monoclinic Al₅Ag₄ (C2/m), neutral Al vacancy (V_Al) (next to 6 Ag and 6 Al), cell size N_atoms = 27 | v2-sregTM | near-Fermi-level density of states (DOS, window half-width ≈ 0.4 eV): 0.286 states/eV per atom
SrCo3Rh2P2 (Cm) | PET-OMat-S (machine-learned potential) | average volume per atom: 14.6 Å^3/atom
rhombohedral V₂Sr₃O₈ (R-3m), Mg dopant on a vanadium site (Mg_V), sublattice concentration 1/4 | DFT (PBEsol) | total spin magnetic moment of the cell: 3 μB | largest local spin magnetic moment μ_spin: 0.701 μB
monoclinic WNbS₂Te₂ (Cm), two-dimensional crystal, 1-layer slab | PET-OMat-S (machine-learned potential) (remark: doubtful: it includes the strain energy of another functional's geometry) | formation energy: -0.61 eV atom⁻¹
monoclinic Zn₆Cu₂Mn (C2/m), (1 0 0)-oriented surface, 10.5 Å thick | r2SCAN+rVV10 (remark: not the ground state; doubtful: it includes the strain energy of another functional's geometry) | surface formation energy: 1.48 J m⁻²
WHfTe4 (Cm) | r2SCAN+rVV10 | formation energy: -0.36 eV atom⁻¹
orthorhombic Ag₂Au (Immm), (1 0 0)-oriented surface, 10.0 Å thick | r2SCAN+SOC | electron work function: 4.44 eV
monoclinic AuAg₇La₂Li₆ (Pm) | DFT (PBEsol) | formation energy: -0.24 eV atom⁻¹
InPdTi, (10-10) thin film, roughly 8 Å in thickness, outermost In sites occupied by Mg | HSE06 hybrid DFT | electron work function: 3.99 eV
triclinic Al₁₁RhLa (P-1), neutral Al vacancy (V_Al) (next to 9 Al, 2 La and 1 Rh), 26 atoms per supercell, pure elements as reference | MACE-MPA-0 (machine-learned potential) | E_form: 0.54 eV
Cr3CAs (Cmcm), (110) surface, 8.4 Å film | r2SCAN meta-GGA (remark: not the ground state; doubtful) | near-Fermi-level density of states (DOS, window half-width ≈ 0.2 eV): 0.491 states/eV per atom | spin polarization near the Fermi level: 20.88 % | largest local spin magnetic moment μ_spin: 3.042 μB
monoclinic Pd₂RhNi₇ (C2) | MACE-MPA-0 (machine-learned potential) | B0: 195 GPa
monoclinic Co₄FeGe (C2/m), (1 0 0)-oriented surface, 14.9 Å thick | DFT (PBEsol) | mean NN distance: 2.411 Å | film thickness measured between the outermost atomic centers: 13.45 Å | minimum atomic pair distance r_min: 2.363 Å
rhombohedral ordered Ca₂NCl₀.₅I₀.₅ (R-3m), C dopant on a N site (C_N), sublattice concentration 1/8 | r2SCAN meta-GGA | total spin magnetic moment of the cell: 1 μB
tetragonal Ta₄C₅ (I4/m) | PET-OMat-S (machine-learned potential) | average volume per atom: 12.1 Å^3/atom
Ta2BP (P63/mmc) | PET-OMAD-S (machine-learned potential) | formation energy: -0.88 eV atom⁻¹